Calculated properties

## the reaction H2* → 2 H* on Al/Sc-terminated Al3Sc(111) precovered with 13.8 N per nm², 1.16 nm² cell
r2SCAN+rVV10//rev-vdW-DF2 results
remark: the same calculation in rev-vdW-DF2 missed its lab check on clean surfaces' barriers; the surface itself rearranges; counts from the reactant's rearranged layer; the layer is metastable; it binds differently on the clean surface
transition-state energy relative to that on the clean surface, both referenced to the gas phase: 0.40 eV

## the reaction Ru(C6H6)(chd)* → Ru(cyclo[CH2CHCHCHCHCH])(C6H6)* + H* on Ru(0001) precovered with 7.5 H per nm², 1.59 nm² cell, chd: 1,3-cyclohexadiene
RPBE//rev-vdW-DF2 results
transition-state energy relative to that on the clean surface, both referenced to the gas phase: 0.10 eV

## reaction SiH3CH3* → CH3* + SiH3* on Si-terminated IrSi(011) (axes b < a < c) precovered with 3.2 (Cp) per nm², A = 1.57 nm²
RPBE//rev-vdW-DF2 results
remark: only an estimate, as no saddle converged; the clean surface's cell may differ in width; it binds differently on the clean surface
transition-state energy relative to that on the clean surface, both referenced to the gas phase: 1.50 eV

## MoSi2(112) surface reaction MoF6* → MoF5* + F* (tetragonal structure, Si-terminated slab, 9.7 at./nm² of preadsorbed F), A = 1.24 nm²
optB88-vdW//rev-vdW-DF2 results
remark: the same calculation in rev-vdW-DF2 missed its lab check on clean surfaces' barriers; the barrier may be too high, as the path starts above the reactants' lowest state; the surface itself rearranges; the layer rearranges into a higher form than its reference, and a lower one may exist; may include a further rebuilding of the surface; the clean surface's value is doubtful
transition-state energy relative to that on the clean surface, both referenced to the gas phase: 1.53 eV

## MoCl2* → MoCl* + Cl* on Mo(110) already carrying 5.3 × 10¹⁴ C adatoms/cm², A = 1.12 nm²
RPBE//rev-vdW-DF2 results
remark: the layer has a lower arrangement that the search missed; the layer rearranges into a higher form than its reference, and a lower one may exist
transition-state energy relative to that on the clean surface, both referenced to the gas phase: -0.70 eV

## N2H4* dissociation to NH2NH* + H* on NH/Ir(111) with 7.8 NH species/nm², A = 1.03 nm²
r2SCAN+rVV10//rev-vdW-DF2 results
remark: the same calculation in rev-vdW-DF2 missed its lab check on clean surfaces' barriers
transition-state energy relative to that on the clean surface, both referenced to the gas phase: 1.16 eV

## the reaction CO* → C* + O* on Si-terminated C54-TiSi2(111) precovered with 13.2 Si per nm², 1.36 nm² cell
r2SCAN+rVV10//rev-vdW-DF2 results
remark: the same calculation in rev-vdW-DF2 missed its lab check on clean surfaces' barriers; the surface itself rearranges; the search may have missed a lower arrangement of the layer; the clean surface's value is doubtful
transition-state energy relative to that on the clean surface, both referenced to the gas phase: -0.42 eV

## reaction Ni(EtCp)2* → Ni(cyclo[C(CHCH3)CHCHCHCH])(EtCp)* + H* on Al/Ni-terminated NiAl(110) precovered with 12.2 Al per nm², A = 1.64 nm²
rev-vdW-DF2 results
remark: this method missed its lab check on clean surfaces' barriers; it binds differently on the clean surface
transition-state energy relative to that on the clean surface, both referenced to the gas phase: -0.31 eV

## reaction Rh(acac)(CO)2* → Rh(CH3C(O)CHC(CH2)O)(CO)2* + H* on Rh(111) precovered with 10.2 Si per nm², 1.57 nm² cell, acac: acetylacetonate
r2SCAN+rVV10//rev-vdW-DF2 results
remark: the same calculation in rev-vdW-DF2 missed its lab check on clean surfaces' barriers; the slab's lower magnetic state isn't used; it binds differently on the clean surface
transition-state energy relative to that on the clean surface, both referenced to the gas phase: 0.97 eV

## the reaction Si2H6* → 2 SiH3* on Ni/Si-terminated NiSi(111) precovered with 2.6 Si per nm², 1.16 nm² cell
optB88-vdW//rev-vdW-DF2 results
remark: the same calculation in rev-vdW-DF2 missed its lab check on clean surfaces' barriers; it binds differently on the clean surface
transition-state energy relative to that on the clean surface, both referenced to the gas phase: 0.10 eV

## reaction H2* → 2 H* on Al-terminated θ-CuAl2(001) precovered with 9.6 Cl per nm², A = 1.46 nm²
rev-vdW-DF2 results
remark: this method missed its lab check on clean surfaces' barriers; the layer has a lower arrangement that the search missed; the saddle has no imaginary mode on a rigid slab; the surface itself rearranges; may include a further rebuilding of the surface; DFT didn't follow the whole path; it binds differently on the clean surface
transition-state energy relative to that on the clean surface, both referenced to the gas phase: 0.37 eV

## reaction Ru(chd)(CO)3* → Ru(chd)(CO)2* + CO* on Ru/Si-terminated CsCl-type RuSi(110) precovered with 12.9 Si per nm², 1.7 nm² cell, chd: 1,3-cyclohexadiene
r2SCAN+rVV10//rev-vdW-DF2 results
remark: the same calculation in rev-vdW-DF2 missed its lab check on clean surfaces' barriers; the clean surface's value is doubtful; it binds differently on the clean surface
transition-state energy relative to that on the clean surface, both referenced to the gas phase: 0.70 eV